DFT results

formula & space group & system & theory & median speed (heat carriers along the worst direction) [km/s] \\
\hline
CsCrP$_2$S$_7$ & C2 & T = 600 K & r2SCAN meta-GGA & 0.90 \\